Computed values

The (0001) facet of trigonal K2Hf(PO4)2 in P-3 was studied in band alignment in G0W0 (on r2SCAN's bands), where its ionisation energy by G0W0 at the most stable face equals 7.84 eV and its electron affinity by G0W0 at the most stable face equals -0.41 eV.
Within band alignment in G0W0 (on r2SCAN's bands), the (311) facet of orthorhombic Sr2(CN2)F2 in Cmce is found to have an ionisation energy by G0W0 at the most stable face of 5.99 eV and an electron affinity by G0W0 at the most stable face of -0.42 eV.
Within band alignment in G0W0 (on r2SCAN's bands), the (01-11) facet of trigonal Li2SrO2 in P-3m1 is found to have an ionisation energy by G0W0 at the most stable face of 5.55 eV and an electron affinity by G0W0 of -1.38 eV.
The (001) facet of orthorhombic Ca2ScAlO5 in Pnma was studied in G0W0@r2SCAN, with the vacuum from r2SCAN (remark: about 0.3 eV less on a face of like energy), where its ionisation energy by G0W0 at the most stable face equals 7.37 eV and its electron affinity by G0W0 at the most stable face equals 1.42 eV.
Within band alignment in G0W0 (on r2SCAN's bands), the (001) surface of GaGeH3CO3 in P-1 is found to have an ionisation energy by G0W0 at the most stable face of 8.34 eV and an electron affinity by G0W0 at the most stable face of 1.65 eV.
Within band alignment in G0W0 (on r2SCAN's bands), the (001) facet of tetragonal lithium calcium silicate in I-42m is found to have an ionisation energy by G0W0 at the most stable face of 6.99 eV and an electron affinity by G0W0 at the most stable face of -1.70 eV.
Within band alignment in G0W0 (on r2SCAN's bands), the (100) facet of monoclinic CsLiO in P21/c is found to have an ionisation energy by G0W0 at the most stable face of 3.29 eV and an electron affinity by G0W0 of -1.25 eV.
Within band alignment in G0W0 (on r2SCAN's bands), the (11-2) surface of LaAcO2(O2) in C2/m is found to have an ionisation energy by G0W0 at the most stable face of 6.59 eV and an electron affinity by G0W0 of 0.63 eV.
The (100) facet of X1-yttrium orthosilicate was studied in G0W0@r2SCAN, with the vacuum from r2SCAN (remark: about 0.6 eV more on a face of like energy), where its ionisation energy by G0W0 at the most stable face equals 7.73 eV and its electron affinity by G0W0 at the most stable face equals 0.19 eV.
The (301) facet of orthorhombic RaBa(O2)2 in Pnma was studied in band alignment in G0W0 (on r2SCAN's bands) (remark: about 0.5 eV more on a face of like energy), where its ionisation energy by G0W0 at the most stable face equals 5.60 eV and its electron affinity by G0W0 equals 0.21 eV.
The (001) facet of orthorhombic CsBa2Sr(CN2)(N3)F4 in Cmme was studied in band alignment in G0W0 (on r2SCAN's bands), where its ionisation energy by G0W0 at the most stable face equals 3.37 eV and its electron affinity by G0W0 equals -2.10 eV.
Within band alignment in G0W0 (on r2SCAN's bands), the (110) facet of tetragonal PbTiSnO6 in P42nm is found to have an ionisation energy by G0W0 at the most stable face of 8.62 eV and an electron affinity by G0W0 of 5.49 eV.